Simulation summary

compound & space group & theory & result \\
\hline
hexagonal LaTeF & P6$_{3}$/mmc & PET-MAD-S 1.6 (machine-learned potential) & Voigt–Reuss–Hill shear modulus 34.09 GPa; Hill-averaged Young's modulus 87.88 GPa; elastic tensor component C$_{11}$ 135.1 GPa; elastic tensor component C$_{12}$ 64.51 GPa; elastic tensor component C$_{13}$ 38.59 GPa; elastic tensor component C$_{33}$ 91.55 GPa \\
InAl3As3Sb & P3m1 & PET-OMat-S (machine-learned potential) & Voigt–Reuss–Hill shear modulus 30.27 GPa; Hill-averaged Young's modulus 76.83 GPa; elastic tensor component C$_{11}$ 97.80 GPa; elastic tensor component C$_{12}$ 37.51 GPa; elastic tensor component C$_{13}$ 28.58 GPa; elastic tensor component C$_{33}$ 114.2 GPa \\
monoclinic ordered Zn$_{0.75}$Cd$_{0.25}$S$_{0.5}$Se$_{0.5}$ & Cm & Stillinger-Weber (force field) & Voigt–Reuss–Hill shear modulus 34.95 GPa; Hill-averaged Young's modulus 90.48 GPa; highest Γ-point phonon frequency of the simulation cell 435.6 1/cm; alloy formation enthalpy from the Cm parent compounds Cd$_{2}$SSe and Zn$_{2}$SSe 12.80 meV/atom; ν (Hill average) 0.294; longitudinal sound velocity v$_{l}$ (polycrystalline) 4.959 km/s \\
monoclinic ZnAg$_{2}$SiS$_{2}$TeSe & Cm & GGA-PBEsol & Voigt–Reuss–Hill shear modulus 18.43 GPa; Hill-averaged Young's modulus 50.09 GPa; highest Γ-point phonon frequency of the simulation cell 442.9 1/cm; alloy formation enthalpy from the Fmm2 parent compounds Ag$_{2}$ZnSiS$_{2}$Se$_{2}$ and Ag$_{2}$ZnSiS$_{2}$Te$_{2}$ -2.090 meV/atom; ν (Hill average) 0.359; longitudinal sound velocity v$_{l}$ (polycrystalline) 3.996 km/s \\